Relaxed structures from a DFT study of an N vacancy near the interface of SiO2 on the polar faces of Al0.25Ga0.75N

They can include metastable forms and reference structures, such as a clean host or a free molecule. Learned potentials proposed many of the starting structures, and made any amorphous part.

A periodic cell (Al40Ga118H12N149O146Si66, charge +3), relaxed in HSE06:
531
Lattice="11.0371 11.4701 0 -11.9201 11.4701 0 0.8757 -0.6175 24.9292" pbc="T T T"
N -2.988 7.172 0.504
N 2.308 8.831 0.467
N -3.423 18.649 0.48
N 1.856 20.299 0.464
N -6.862 11.058 0.604
N 4.623 11.059 0.615
N -2.078 4.15 0.708
N 3.295 5.709 0.735
N 0.163 6.439 0.721
N -6.061 7.924 0.706
N 5.423 7.925 0.708
N -2.518 15.625 0.701
N 2.852 17.178 0.745
N -0.279 17.909 0.734
N -5.682 16.358 0.761
N 5.796 16.354 0.772
N 1.031 3.384 0.869
N -0.722 9.554 0.857
N -3.704 10.318 0.868
N 7.781 10.31 0.861
N -10.041 11.877 0.888
N 1.446 11.879 0.887
N -4.701 13.37 0.884
N 6.78 13.365 0.904
N 0.593 14.858 0.874
N -1.168 21.028 0.864
N -1.114 1.127 0.958
N -1.55 12.602 0.951
N -7.789 14.157 0.97
N 3.692 14.155 0.983
Ga -1.188 7.703 1.238
Ga -7.388 9.294 1.222
Ga 4.095 9.293 1.228
Ga -3.894 16.877 1.248
Ga -1.628 19.177 1.24
Ga -0.324 4.692 1.347
Ga -3.452 5.403 1.262
Ga 1.921 7.024 1.275
Ga -4.264 8.506 1.313
Ga 7.22 8.501 1.313
Al -10.427 10.056 1.29
Al 1.054 10.056 1.283
Ga -8.177 12.311 1.324
Ga 3.304 12.309 1.335
Ga 1.482 18.496 1.283
Ga -2.469 2.389 1.43
Ga 2.785 3.965 1.435
Al 5.016 6.165 1.388
Al -1.995 10.848 1.434
Ga -5.135 11.55 1.36
Ga 6.351 11.544 1.37
Ga -2.914 13.859 1.413
Ga 2.345 15.436 1.444
Ga -0.768 16.16 1.355
Al 4.576 17.636 1.394
Al 0.589 1.646 1.474
Al 9.483 10.847 1.452
Al 0.151 13.118 1.47
Ga -6.015 14.636 1.512
Ga 5.466 14.634 1.524
N -1.21 7.705 3.22
N -7.377 9.217 3.232
N 4.107 9.217 3.244
N 1.1 9.97 3.21
N -3.89 16.915 3.249
N -1.652 19.182 3.23
N 0.655 21.441 3.216
N 0.62 1.633 3.342
N -0.313 4.679 3.296
N -3.449 5.437 3.257
N 5.002 6.21 3.294
N 1.968 6.999 3.27
N -4.324 8.472 3.266
N 7.157 8.475 3.271
N -2.04 10.783 3.312
N 9.437 10.782 3.332
N 6.33 11.545 3.333
N -5.154 11.55 3.313
N -8.197 12.316 3.3
N 3.285 12.314 3.318
N 0.183 13.106 3.339
N -0.753 16.15 3.307
N 4.56 17.675 3.302
N 1.529 18.47 3.28
N 2.803 3.987 3.374
N -2.955 13.869 3.36
N 8.526 13.863 3.382
N -6.017 14.669 3.427
N 5.463 14.663 3.444
N 2.364 15.457 3.385
Ga -0.705 9.486 3.848
Ga 1.026 3.429 3.95
Ga -2.088 4.205 3.928
Al 3.258 5.736 3.914
Ga 0.159 6.468 3.875
Ga -2.972 7.21 3.894
Al -6.06 7.98 3.866
Al 5.422 7.975 3.872
Al 2.379 8.742 3.881
Ga -3.826 10.263 3.906
Ga 7.658 10.258 3.925
Ga -6.91 11.01 3.919
Ga 4.571 11.005 3.928
Ga -9.971 11.787 3.875
Ga 1.501 11.782 3.871
Ga -1.607 12.582 3.915
Ga 9.88 12.58 3.939
Ga -2.538 15.672 3.923
Al -5.604 16.437 3.924
Al 5.878 16.435 3.933
Al 2.818 17.206 3.924
Ga -0.281 17.943 3.874
Ga -3.413 18.682 3.898
Al 1.941 20.219 3.885
Ga -1.142 20.961 3.869
Ga -4.719 13.333 3.967
Ga 6.763 13.331 3.985
Ga -7.804 14.116 3.951
Ga 3.674 14.118 3.957
Ga 0.587 14.898 3.955
N 3.231 5.736 5.824
N -6.07 8.01 5.784
N 5.416 8.01 5.799
N 2.4 8.715 5.818
N -0.718 9.49 5.8
N -9.984 11.794 5.827
N 1.487 11.79 5.829
N -5.601 16.431 5.828
N 5.881 16.421 5.841
N 2.787 17.2 5.846
N 1.958 20.193 5.82
N -1.156 20.971 5.834
N 0.989 3.43 5.886
N -2.04 4.202 5.88
N 0.178 6.428 5.859
N -2.966 7.224 5.853
N -3.867 10.292 5.869
N 7.616 10.291 5.904
N -6.888 10.993 5.891
N 4.593 10.99 5.925
N -1.615 12.566 5.857
N 9.872 12.561 5.889
N -4.74 13.297 5.907
N 6.738 13.291 5.94
N -7.814 14.105 5.898
N 3.663 14.105 5.914
N 0.557 14.901 5.902
N -2.488 15.674 5.878
N -0.262 17.909 5.862
N -3.41 18.706 5.864
Al 1.917 6.953 6.415
Ga -1.186 7.72 6.444
Al -7.339 9.241 6.446
Al 4.131 9.222 6.437
Ga 1.037 10.002 6.425
Ga -2.061 10.761 6.423
Ga 0.154 13.07 6.444
Ga -2.952 13.852 6.441
Ga 8.541 13.864 6.441
Al -0.748 16.153 6.439
Al 1.479 18.441 6.412
Ga -1.627 19.195 6.449
Ga 0.616 21.49 6.443
Ga 0.623 1.609 6.46
Ga 2.773 3.94 6.46
Al -0.301 4.674 6.463
Ga -3.396 5.446 6.524
Ga 5.005 6.227 6.503
Ga -4.307 8.493 6.485
Ga 7.169 8.49 6.51
Ga 9.42 10.763 6.462
Al -5.162 11.542 6.474
Al 6.324 11.536 6.486
Ga -8.224 12.296 6.476
Ga 3.238 12.3 6.457
Ga -6.032 14.642 6.485
Ga 5.441 14.644 6.498
Ga 2.338 15.405 6.481
Ga -3.85 16.919 6.515
Ga 4.575 17.708 6.492
N 1.919 6.925 8.324
N -0.747 16.116 8.335
N 1.484 18.414 8.329
N 0.654 1.557 8.409
N 2.798 3.896 8.405
N -0.307 4.627 8.361
N -1.217 7.736 8.395
N -7.304 9.211 8.367
N 4.168 9.204 8.387
N 1.043 10.051 8.386
N -2.057 10.742 8.364
N 9.407 10.746 8.439
N 6.306 11.546 8.441
N -5.167 11.561 8.375
N -8.255 12.335 8.441
N 3.217 12.323 8.449
N 0.184 13.021 8.395
N -2.956 13.839 8.365
N 8.53 13.845 8.364
N -6.064 14.686 8.447
N -1.657 19.214 8.405
N 0.624 21.546 8.418
N -3.443 5.409 8.488
N 5.054 6.235 8.515
N -4.35 8.458 8.456
N 7.125 8.473 8.51
N 5.404 14.666 8.48
N 2.377 15.347 8.48
N -3.895 16.904 8.48
N 4.623 17.697 8.504
Ga 0.1 6.432 8.926
Ga 2.348 8.723 8.879
Ga 4.523 11.011 8.881
Ga -1.642 12.54 8.943
Ga 9.877 12.583 8.922
Al -7.81 14.126 8.939
Ga -0.33 17.912 8.914
Ga 1.941 20.219 8.909
Ga 3.269 5.657 9.029
Ga -0.733 9.503 9.04
Ga 7.638 10.248 9.043
Ga -3.834 10.262 8.984
Ga -6.92 11.025 9.014
Al -9.967 11.821 9.044
Al 1.475 11.789 8.998
Ga -4.725 13.362 9.011
Ga 6.779 13.379 8.979
Al 3.689 14.074 9.001
Ga 0.541 14.818 8.978
Ga -2.524 15.612 8.999
Ga 2.842 17.17 8.978
Ga -1.13 20.972 9.033
Ga 1.029 3.358 9.058
Ga -2.066 4.136 9.054
Ga -2.976 7.217 9.098
Al -6.052 7.996 9.142
Al -5.61 16.402 9.139
Al 5.881 16.403 9.139
Ga -3.413 18.685 9.115
Al 5.416 7.98 9.176
N 2.344 8.66 10.808
N -1.651 12.559 10.847
N 9.865 12.6 10.82
N -7.841 14.173 10.779
N -0.291 17.93 10.835
N 0.136 6.451 10.851
N -3.802 10.269 10.903
N 1.476 11.777 10.884
N 6.825 13.355 10.933
N 3.654 14.069 10.908
N -2.484 15.556 10.914
N 1.914 20.126 10.851
N 0.98 3.251 11.026
N -2.058 4.033 10.992
N 3.195 5.701 11.022
N -2.962 7.211 11.04
N -0.7 9.531 11.042
N -6.952 11.001 11.006
N -9.94 11.829 11.013
N -4.672 13.372 10.964
N 0.546 14.735 11
N 2.764 17.168 11.042
N -1.091 21.016 11.031
Al 1.855 6.921 11.149
N -6.14 8.053 11.137
N 7.639 10.303 11.103
O 4.528 10.965 11.143
N -5.607 16.389 11.114
N 5.876 16.368 11.097
N -3.395 18.708 11.07
N 5.341 8.086 11.189
Ga 2.306 15.348 11.229
Al 1.418 18.404 11.176
Ga 9.494 10.844 11.375
Ga 6.328 11.635 11.43
Ga -0.277 4.642 11.538
Ga 1.11 9.995 11.484
Ga -2.07 10.803 11.523
Ga -5.132 11.566 11.506
Ga -8.12 12.444 11.483
Al 0.072 12.927 11.503
Al -2.907 13.816 11.536
Ga -0.739 16.13 11.5
Al 0.527 1.465 11.588
Al -7.534 9.315 11.647
Ga -10.298 10.023 11.567
Al 8.586 13.751 11.599
Ga -6.107 14.527 11.577
Ga 5.432 14.543 11.615
Ga 2.744 3.859 11.66
Ga -3.309 5.389 11.679
Ga -1.169 7.702 11.731
Ga -4.26 8.529 11.681
Al 3.884 9.253 11.69
Ga -3.758 16.845 11.663
Ga -1.58 19.19 11.705
Ga 4.954 6.183 11.811
Ga 7.21 8.485 11.783
Ga 3.081 12.431 11.806
Ga 4.575 17.682 11.803
O -6.849 13.465 13.04
O 0.042 0.607 13.097
O 2.658 9.615 13.07
O -8.763 9.713 13.094
O -0.197 12.363 13.123
O 5.197 13.412 13.091
H 2.82 3.772 13.184
H -0.954 7.832 13.247
O 8.674 13.105 13.236
O -2.556 13.627 13.222
O -0.445 16.641 13.215
H -1.319 19.346 13.213
O -0.078 5.164 13.257
O -4.969 11.418 13.275
H 2.84 12.32 13.307
O -2.765 5.302 13.393
O -3.958 8.928 13.442
O -3.135 16.686 13.357
O 4.984 6.108 13.638
O 7.545 8.688 13.6
O 4.599 17.475 13.612
O -2.394 11.048 13.704
Si -1.597 12.544 13.918
Si -3.978 10.421 14.027
Si 9.778 12.263 14.076
Si -1.374 5.255 14.197
Si -1.741 16.721 14.151
O 9.119 10.738 14.336
Si -6.709 13.774 14.643
O 2.951 19.184 14.615
O 3.33 7.763 14.732
Si -8.404 9.284 14.668
Si 2.968 9.316 14.683
Si 4.976 13.807 14.655
O -5.565 14.957 14.734
Si 7.977 9.657 14.771
O 4.286 10.236 14.828
O -7.068 10.122 14.909
O 6.056 14.999 14.861
Si 3.761 17.815 14.946
Si 4.142 6.386 14.983
O 3.439 14.266 14.954
O -1.334 3.926 15.117
O 2.576 16.697 15.12
O -1.821 18.104 15.068
O 3.005 5.253 15.22
O -1.307 6.527 15.223
O -8.173 14.209 15.17
O -1.574 15.565 15.246
O -1.226 12.957 15.429
O -0.776 1.433 15.467
O 6.762 10.372 15.512
O 1.167 3.253 15.605
O -4.539 10.502 15.55
O -6.252 12.543 15.568
O 5.313 12.538 15.593
O 0.853 14.635 15.65
Si 2.37 15.215 15.746
Si 2.687 3.777 15.809
O -9.537 9.517 15.793
O 1.858 9.596 15.811
O -4.201 17.166 15.777
Si -6.073 10.968 15.863
Si 5.287 10.954 15.862
Si -0.386 2.948 15.955
O -3.646 5.648 15.962
Si -0.728 14.415 15.972
Si -4.794 15.613 16.001
O 8.663 8.617 16.072
Si -3.03 18.249 16.082
Si 6.781 15.612 16.164
O -6.401 6.522 16.329
O 5.052 6.586 16.344
Si -2.452 6.729 16.331
O -2.778 8.325 16.508
O -3.693 14.596 16.587
O -0.903 21.186 16.619
O -0.545 9.742 16.682
O 7.782 14.512 16.778
O -5.923 15.78 17.146
Si 0.974 9.447 17.184
Si 0.623 20.874 17.154
Si 9.566 9.58 17.278
O 4.784 10.581 17.332
O 2.705 15.299 17.3
O 5.598 15.762 17.257
O 2.913 3.836 17.383
Si -1.998 9.475 17.366
O -6.557 10.615 17.353
O -0.785 3.087 17.531
O 8.664 10.89 17.52
O -1.219 14.502 17.523
O -2.862 10.829 17.619
O -2.617 18.087 17.609
Si -5.835 5.791 17.707
Si 5.564 5.776 17.679
O -1.949 6.275 17.797
O 1.076 7.986 17.924
O 0.649 19.424 17.902
Si -2.798 14.515 17.951
Si -2.317 3.027 18.102
O -9.95 10.553 18.203
O 1.473 10.579 18.248
O -4.514 6.343 18.52
O 6.871 6.364 18.476
O 4.371 5.614 18.73
Si 2.744 16.096 18.696
O 3.982 17.143 18.745
O -2.14 20.426 18.733
Si 3.083 4.625 18.761
O -3.125 13.185 18.785
O -3.207 15.828 18.822
Si -3.505 17.416 18.817
O -1.632 8.995 18.868
Si -6.533 11.046 18.915
Si 4.93 11.036 18.89
Si -3.444 11.61 18.941
Si 8.051 11.591 18.909
O 8.509 13.121 18.909
O 1.414 17.009 18.872
O 1.808 5.589 19.004
Si -3 5.849 18.955
O 6.478 11.44 19.008
O -2.802 4.235 19.073
O -7.417 12.396 19.112
O 4.071 12.387 19.123
O -5.005 11.422 19.193
Si 0.975 18.522 19.246
Si 1.387 7.125 19.293
Si -10.216 11.087 19.73
O 3.345 3.432 19.801
O -7.051 9.767 19.79
O 4.511 9.755 19.801
Si 1.284 11.126 19.778
O 2.963 14.915 19.756
O 2.118 1.152 19.981
O 2.643 7.858 19.994
O 11.175 10.869 20.021
O 1.685 12.677 19.979
O 2.202 19.255 19.986
Si 9.936 9.856 20.105
Si -8.334 13.334 20.084
Si 3.165 13.351 20.083
Si -1.524 9.923 20.201
O 8.64 10.795 20.187
O -0.235 10.879 20.213
O -2.991 18.036 20.199
O -0.325 18.345 20.223
O -2.555 6.552 20.325
O 0.111 7.001 20.303
O -2.756 10.951 20.252
Si -8.214 9.095 20.709
Si 3.314 9.133 20.723
O -9.395 10.2 20.793
O 2.211 10.307 20.812
Si -1.711 18.604 21.016
Si -1.285 7.206 21.09
O -1.845 20.207 21.229
O -1.484 8.796 21.34
O -7.576 13.38 21.503
O 3.925 13.401 21.502
O -6.138 11.228 22.108
O 5.363 11.244 22.104
O -7.85 8.65 22.23
O 3.665 8.668 22.243
O -1.845 17.943 22.511
O -1.361 6.516 22.586
Si -6.682 12.642 22.607
Si 4.81 12.655 22.608
O 5.37 4.224 23.231
O -5.354 8.637 23.189
O 6.154 8.65 23.203
O 4.921 15.677 23.248
O -0.003 4.295 23.309
O 1.59 7.309 23.258
O -0.455 15.781 23.303
O 1.12 18.778 23.265
O -1.274 1.927 23.403
O -2.69 4.126 23.415
O 2.766 4.699 23.36
O -4.083 6.256 23.413
O 7.4 6.273 23.402
O -5.494 13.422 23.39
O -1.702 13.397 23.397
O 5.999 13.425 23.401
O -3.138 15.582 23.404
O 2.321 16.161 23.373
O 1.544 0.87 23.535
Ga -5.462 10.378 23.537
Ga 6.024 10.392 23.543
O 1.11 12.336 23.533
O 4.673 6.627 23.569
O -2.773 8.33 23.601
O 8.759 8.341 23.551
Si 2.732 8.374 23.56
O 10.34 10.354 23.647
O -3.718 10.907 23.595
O 7.769 10.914 23.602
O 4.227 18.085 23.57
Si 2.268 19.842 23.559
Ga 1.207 5.573 23.691
Si -2.526 6.746 23.693
O -9.449 9.86 23.693
O 2.041 9.858 23.697
O -1.145 10.344 23.674
O -7.8 12.138 23.746
O 3.689 12.14 23.741
Ga -4.9 15.19 23.736
Ga 6.584 15.2 23.744
Ga 0.767 17.038 23.705
Si -2.962 18.224 23.661
Si -1.265 3.47 23.818
Si -1.708 14.94 23.812
Ga -0.202 0.598 23.904
Si 4.213 5.083 23.86
Si -5.332 7.234 23.857
Si 6.15 7.24 23.86
Ga -0.638 12.061 23.896
Si 3.769 16.546 23.87
Si -2.622 9.853 24.029
Si 8.869 9.857 24.02
Si -9.2 11.413 24.058
Si 2.29 11.413 24.054
H 1.936 2.742 24.775
H 0.099 9.034 24.767
H -3.866 12.721 24.79
H 7.618 12.721 24.809
H 1.5 14.222 24.779
H -0.348 20.512 24.774
H -6.816 13.575 24.887
H 4.666 13.574 24.9
